1. Ca2RhPt3Ga4 (P-4m2, #115), neutral platinum vacancy (V_Pt) (4-fold site), 30-atom cell: DFT (r2SCAN) mean outward shift of the defect site's first shell of neighbours -0.175 Å, largest shift of a host atom 0.181 Å
2. Ti4BN2 (Cmcm, #63), neutral boron vacancy (V_B), 42-atom cell: DFT (r2SCAN) mean outward shift of the defect site's first shell of neighbours -0.011 Å, largest shift of a host atom 0.132 Å
3. Sr5Cu2O8 (I4/mmm, #139), neutral strontium vacancy (V_Sr) (site 2 of 2), 45-atom cell: DFT (r2SCAN) mean outward shift of the defect site's first shell of neighbours 0.107 Å, largest shift of a host atom 0.627 Å
4. CaNi4AsP2 (P4/mmm, #123), neutral phosphorus antisite on the arsenic site (P_As), 32-atom cell: DFT (r2SCAN) mean outward shift of the defect site's first shell of neighbours -0.087 Å, largest shift of a host atom 0.088 Å
5. ZrPd12Bi3 (P4/mmm), neutral Pd vacancy (site 1 of 5), 32-atom cell: DFT (r2SCAN) mean outward shift of the defect site's first shell of neighbours -0.041 Å, largest shift of a host atom 0.063 Å
6. CrMn2InN (Cmmm), neutral Mn-on-N antisite, 30-atom cell: DFT-PBEsol (remark: doubtful) mean outward shift of the defect site's first shell of neighbours 0.189 Å, largest shift of a host atom 0.357 Å
7. PtNi2Ag3O6 (C2/m, #12), neutral nickel antisite on the silver site (Ni_Ag) (site 1 of 2), 36-atom cell: DFT (r2SCAN) (remark: doubtful) mean outward shift of the defect site's first shell of neighbours -0.264 Å, largest shift of a host atom 0.267 Å
8. ScZn3GaO6 (R3m, #160), neutral oxygen vacancy (V_O) (site 3 of 6), 33-atom cell: hybrid DFT (HSE06) mean outward shift of the defect site's first shell of neighbours -0.114 Å, largest shift of a host atom 0.237 Å
9. GaAl5N6 (P3m1, #156), neutral aluminum antisite on the gallium site (Al_Ga), 48-atom cell: DFT (r2SCAN) mean outward shift of the defect site's first shell of neighbours -0.050 Å, largest shift of a host atom 0.061 Å
10. Y3Ir2Pd (Cmmm, #65), neutral palladium antisite on the iridium site (Pd_Ir), 24-atom cell: DFT (r2SCAN) mean outward shift of the defect site's first shell of neighbours 0.031 Å, largest shift of a host atom 0.035 Å
11. In6GaAlN8 (Pm, #6), neutral nitrogen vacancy (V_N) (site 8 of 8), 32-atom cell: DFT (r2SCAN) mean outward shift of the defect site's first shell of neighbours -0.071 Å, largest shift of a host atom 0.096 Å
12. WMo2Ru5 (Fmm2), neutral Mo-on-W antisite, 32-atom cell: DFT (r2SCAN) mean outward shift of the defect site's first shell of neighbours 0.000 Å, largest shift of a host atom 0.008 Å
13. In4Ga2As3Sb3 (Pm), neutral Sb vacancy (next to 2 Ga and 2 In), 24-atom cell: DFT-PBEsol mean outward shift of the defect site's first shell of neighbours -0.383 Å, largest shift of a host atom 1.544 Å
14. HfPd3Ga2 (P-3m1), neutral Ga vacancy (next to 6 Hf and 8 Pd), 36-atom cell: DFT (r2SCAN) mean outward shift of the defect site's first shell of neighbours -0.121 Å, largest shift of a host atom 1.118 Å
15. MgPb3S4 (C2/m, #12), neutral lead vacancy (V_Pb) (site 3 of 3), 48-atom cell: DFT-PBEsol mean outward shift of the defect site's first shell of neighbours 0.101 Å, largest shift of a host atom 0.156 Å
16. Ga2Al3PAs4 (R3m, #160), neutral arsenic antisite on the phosphorus site (As_P), 70-atom cell: hybrid DFT (HSE06) mean outward shift of the defect site's first shell of neighbours 0.064 Å, largest shift of a host atom 0.069 Å